silicon on the gallium site near the interface of Al2O3 on cation-terminated In0.5Ga0.5As(001), In0.5Ga0.5As side, 3.7 Å from interface 1, i.e. the upper (001) face of In0.5Ga0.5As with cation termination meeting Al2O3 / r²SCAN (remark: one site in one model; one charge is only metastable; includes a wider rearrangement of the stack; the same calculation in HSE06 missed its lab check) / thermodynamic charge transition level ε(+1/0) referenced to the In0.5Ga0.5As valence band maximum 0.96 eV / thermodynamic charge transition level ε(+1/-1) referenced to the In0.5Ga0.5As valence band maximum 0.88 eV / thermodynamic charge transition level ε(0/-1) referenced to the In0.5Ga0.5As valence band maximum 0.81 eV